First-principles data

Formula & Case & Method & Remark & Energy barrier measured from the isolated adsorbed reactants [eV] \\
\hline
TiBr$_4$* + H* → TiBr$_3$* + HBr* step on Si-terminated TiSi$_2$(111) in the C54 structure at 17.6 nm⁻² H precoverage & 1.36 nm² cell & rev-vdW-DF2 & this method missed its lab check on clean surfaces' barriers; the surface itself rearranges; an adsorbed state may be short-lived; the layer has a lower arrangement that the search missed; the barrier may be too high, as the path starts above the reactants' lowest state; the layer rearranges into a higher form than its reference, and a lower one may exist; the search may have missed a lower arrangement of the layer; may include a further rebuilding of the surface; the path's real top is probably higher; only an estimate, as no saddle converged & 2.22 \\